Simulation summary

Crystal, Space group, Case, Theory, Remark, Result
Al₂GaInN₄, Amm2, -1.5% biaxial strain in the (001) plane, MACE-MPA-0 (machine-learned potential), -, strain energy 3.845 meV per atom; half-trace of the in-plane stress tensor (compression negative) -3.421 GPa
K₂HOCl, P2₁/m, -1% uniaxial strain along [001], GGA-PBEsol, -, strain energy 0.202 meV per atom; axial stress under uniaxial loading (tensile positive) -0.315 GPa
TlCuTe₂, I4̄2d, -0.5% biaxial strain in the (001) plane, PET-MAD-S 1.6 (machine-learned potential), -, strain energy 0.233 meV per atom; half-trace of the in-plane stress tensor (compression negative) -0.238 GPa
Cs2AuCl, Cmcm, +2.4% biaxial strain in the (001) plane, BEEF-vdW, doubtful: it relaxed to a cell whose proportions differ from the given one's by over 8%, strain energy 1.892 meV per atom; half-trace of the in-plane stress tensor (compression negative) 0.293 GPa
Zn₃S₂Te, I4̄m2, -0.5% uniaxial strain along [001], r2SCAN-L, -, strain energy 0.307 meV per atom; axial stress under uniaxial loading (tensile positive) -0.227 GPa
Al₃InP₃As, Pmm2, +1.5% biaxial strain in the (001) plane, TM, -, strain energy 3.280 meV per atom; half-trace of the in-plane stress tensor (compression negative) 1.599 GPa
PdIn, Pm-3m, +1% biaxial strain in the (111) plane, PET-MAD-S 1.6 (machine-learned potential), -, strain energy 2.140 meV per atom; half-trace of the in-plane stress tensor (compression negative) 1.967 GPa
GaPO4, I-4, +1.5% uniaxial strain along [110], MACE-MPA-0 (machine-learned potential), -, strain energy 0.401 meV per atom; axial stress under uniaxial loading (tensile positive) 0.536 GPa
ferroelectric NbLiO₃, R3c, -1.2% uniaxial strain along [0001], r2SCAN meta-GGA, -, strain energy 0.983 meV per atom; axial stress under uniaxial loading (tensile positive) -2.478 GPa
open-framework Si (Si24), Cmcm, +3.38% shear strain between [010] and [001], GFN1-xTB (tight binding), -, strain energy 1.871 meV per atom; tangential stress 0.749 GPa
NbP₂, C2/m, "+1% biaxial strain in the (001) plane, other dimensions held", SCAN+rVV10, -, strain energy 3.379 meV per atom; half-trace of the in-plane stress tensor (compression negative) 3.812 GPa
ThOsH6, R-3m, +3% biaxial strain in the (10-10) plane, r2SCAN meta-GGA, -, strain energy 9.708 meV per atom; half-trace of the in-plane stress tensor (compression negative) 5.678 GPa
Ca₂SrF₆, P3̄1m, +0.8% biaxial strain in the (0001) plane, GGA-PBEsol, -, strain energy 0.457 meV per atom; half-trace of the in-plane stress tensor (compression negative) 0.553 GPa
Al₂ScN₃, I4̄m2, -1.5% uniaxial strain along [100], GAM, -, strain energy 1.985 meV per atom; axial stress under uniaxial loading (tensile positive) -3.866 GPa
Rb2Li2TeSe, Imma, "+2% uniaxial strain along [001], other dimensions held", GGA-PBEsol, -, strain energy 0.991 meV per atom; axial stress under uniaxial loading (tensile positive) 0.532 GPa
alpha-cristobalite SiO2, P41212, "+3% uniaxial strain along [001], other dimensions held", BKS (force field), -, strain energy 1.580 meV per atom; axial stress under uniaxial loading (tensile positive) 1.231 GPa
Zn₄SSe₂Te, I4̄2m, -1% uniaxial strain along [001], DFT-LDA, -, strain energy 0.453 meV per atom; axial stress under uniaxial loading (tensile positive) -0.524 GPa
laitakarite (Bi₄Se₃), -, -4.5% uniaxial strain along [1-100], r2SCAN+D3(BJ), -, strain energy 8.573 meV per atom; axial stress under uniaxial loading (tensile positive) -1.998 GPa
MoMgN₂, P6₃/mmc, +2.4% biaxial strain in the (11-20) plane, r2SCAN meta-GGA, -, strain energy 19.19 meV per atom; half-trace of the in-plane stress tensor (compression negative) 13.00 GPa
Ca3Sb2S4Te2, R-3m, "+1.5% biaxial strain in the (0001) plane, other dimensions held", MACE-MPA-0+D3(BJ) (machine-learned potential), -, strain energy 3.946 meV per atom; half-trace of the in-plane stress tensor (compression negative) 1.563 GPa
Ge5Si3, Pm, +2.4% biaxial strain in the (001) plane, r2SCAN meta-GGA, -, strain energy 14.64 meV per atom; half-trace of the in-plane stress tensor (compression negative) 4.321 GPa
Zn₂Be₃SeTe₄, R3m, -1.5% uniaxial strain along [11-20], GGA-PBEsol, -, strain energy 1.481 meV per atom; axial stress under uniaxial loading (tensile positive) -1.374 GPa
Al₂AgNaS₄, I4̄, -1% biaxial strain in the (001) plane, r2SCAN meta-GGA, -, strain energy 0.614 meV per atom; half-trace of the in-plane stress tensor (compression negative) -0.452 GPa
rock-salt SrS, -, +0.8% uniaxial strain along [111], GGA-PBEsol, -, strain energy 0.348 meV per atom; axial stress under uniaxial loading (tensile positive) 0.547 GPa
Si₂CGe, P3m1, "+2.4% biaxial strain in the (0001) plane, other dimensions held", PET-OMat-S (machine-learned potential), -, strain energy 10.60 meV per atom; half-trace of the in-plane stress tensor (compression negative) 4.391 GPa
In4AsP3, Pm-3m, -1% uniaxial strain along [110], PET-OMat-S (machine-learned potential), -, strain energy 0.492 meV per atom; axial stress under uniaxial loading (tensile positive) -0.730 GPa
PtN2, Pa-3, +0.8% biaxial strain in the (001) plane, r2SCAN meta-GGA, -, strain energy 3.032 meV per atom; half-trace of the in-plane stress tensor (compression negative) 6.368 GPa
ordered MgSe₀.₂₅Te₀.₇₅, R3m, -1.6% biaxial strain in the (0001) plane, MACE-MPA-0 (machine-learned potential), -, strain energy 3.863 meV per atom; half-trace of the in-plane stress tensor (compression negative) -1.228 GPa
Pt₂FeMg, P4/mmm, +0.5% biaxial strain in the (001) plane, SevenNet-l3i5 (machine-learned potential), doubtful: it relaxed to a cell whose proportions differ from the given one's by over 8%, strain energy 0.573 meV per atom; half-trace of the in-plane stress tensor (compression negative) 1.221 GPa
LaPt4Al3, R-3m, "+2.25% biaxial strain in the (11-20) plane, other dimensions held", PET-OMat-S (machine-learned potential), -, strain energy 14.95 meV per atom; half-trace of the in-plane stress tensor (compression negative) 5.608 GPa
cubic K₂CsSb, -, -2% biaxial strain in the (001) plane, r2SCAN meta-GGA, -, strain energy 2.783 meV per atom; half-trace of the in-plane stress tensor (compression negative) -0.538 GPa
SnSr₂O₂SeS, Cm, "+1% biaxial strain in the (100) plane, other dimensions held", GGA-PBEsol, -, strain energy 1.728 meV per atom; half-trace of the in-plane stress tensor (compression negative) 1.323 GPa